First-principles data

compound	space group	theory	V/N [Å³/atom]
tetragonal FeCu4Pd4	#139	EAM (force field)	13.3
tetragonal Ti2TaVN2	#99	PBEsol	11.6
tetragonal CeMnFeGe2	#119	PBEsol	16.3
perovskite caesium calcium hydride	-	r2SCAN-L	19.1
monoclinic Hf4Ti4NiPd3	#6	PBEsol	17.4
orthorhombic Ag3AsSe4	#31	PET-OMat-S (machine-learned potential)	26.7
monoclinic Rb3NaAu2Bi2	#6	HSE06	37.2
FrCuO	Cmcm	HSE06	28.1